PBEsol+DMFT predicts that Ni₄CoMnMg₂N₂ in I4/mmm, no. 139 (remark: not the ground state) has a calculated band gap of 0.00 eV.

HISS predicts that a (101̄1) slab of hexagonal zinc metatitanate (12.5 Å thick layer) (remark: doubtful: it includes the strain energy of another functional's geometry) has a surface energy of 1.22 J/m².

TM gives Mg2Zn5O7 in C2/m a calculated widest gap near the Fermi level of 1.597 eV and a calculated gap between filled and empty levels of 1.597 eV.

LDA predicts that the point defect Ag_{In} (q = 0) (site 2 of 2) in In₂AgNaTe₄ in I4̄, no. 82 (32-atom host supercell) (remark: doubtful: the moment doesn't fit the electron count, so bands are partly filled on this k-mesh) has a net spin moment of the cell of 0.870 μB and a largest spin moment on one atom of 0.128 μB.

r2SCAN predicts that the point defect In_{Ta} in Re₃TaS₄Te₄ in R3m, no. 160 (sublattice concentration 1/4) has a lattice constant a of 7.071 Å, a lattice constant c of 19.06 Å, a mean distance from the doped site to its 3 nearest neighbours of 2.627 Å and a change in volume per atom of 2.627 %.

MACE-MPA-0 (machine-learned potential) gives a (110) slab of AlOsMoLi in F4̄3m, no. 216 (4.3 Å thick layer) a surface energy of 1.81 J/m².

r2SCAN gives the point defect Hf_{V} in VSe (vanadium monoselenide) in Cmcm, no. 63 (sublattice concentration 1/16) a substitution energy of 0.65 eV.

MACE-MPA-0 (machine-learned potential) predicts that GeSi₂ in I4₁/amd, no. 141 has a volume of 21.2 Å³ per atom.

r2SCAN predicts that a (100) slab of PbFCl-type terbium oxychloride (5.8 Å thick layer) (remark: doubtful: the cell isn't fully relaxed) has a largest spin moment on one atom of 5.889 μB.

PET-OMAD-S+D3(BJ) (machine-learned potential) gives InAlSi₂S₆ in P312, no. 149 a shear modulus (Hill average) of 22.62 GPa, a Young's modulus (Hill average) of 56.10 GPa, a highest zone-centre vibration of the computed cell of 607.2 cm⁻¹, an energy of mixing from InSiS3 and AlSiS3 in the P-31m structure of 6.412 meV/atom and a Poisson's ratio (Hill average) of 0.240.

PET-OMat-S (machine-learned potential) predicts that the point defect S_{Si} (11-fold site) in Al₂Fe₃Si₃ in P1̄, no. 2 (sublattice concentration 1/12) has a substitution energy of 1.30 eV.

MACE-MPA-0 (machine-learned potential) gives Te substituting for Ge (site 2 of 2) in 4H-Ge in P63/mmc (1 in 72) a substitution energy of 0.86 eV.

PBEsol gives the (001) surface of NaFeGe2O6 in C2/c (10.5 Å film) (remark: not the ground state) a work function of 6.25 eV.

BLYP gives Zr₂CaSrO₆ in Pmn2₁, no. 31 an electron effective mass of 0.83 electron masses.

PBEsol gives a (110) slab of Zn₃Cu₂Nb in P4/mmm, no. 123 (6.0 Å thick layer) a work function of 4.53 eV.

PBEsol predicts that V substituting for Mo in NbMoGe4 in C2/m (1 in 6) has a density of states within about 0.4 eV of the Fermi level of 0.335 states/eV per atom.